According to r2SCAN, the Ti-Cu-Zn compound Ti2Cu4Zn in No. 71 has a NN Cu–Cu separation of 2.48 Å, a NN Ti–Ti separation of 2.55 Å and a NN Zn–Zn separation of 2.55 Å.
According to r2SCAN shifted to the HSE06 gap, calcium magnesium tungsten nitride (CaMg2WN4) in No. 31 has a long-wavelength limit of the optical refractive index n_∞ of 2.21, an ε_inf of 4.87, a refractive index at 589 nm of 2.28, a Δn (long-wavelength limit) of 0.014, a Δn at 589 nm of 0.015 and a constringence of 22.
At the r2SCAN level, the Nb-Ag-Au compound Nb4AgAu5 in No. 123 shows a N(E_F) of 0.62 per eV per atom.
According to r2SCAN+rVV10 shifted to the HSE06 gap, SrPbSn2Se4 in P2/m has a refractive index at 54° from [001] at a wavelength of 589 nm of 4.39, a n_b(589 nm) of 4.43 and a refractive index at 589 nm for light polarized at 35° to a of 4.76.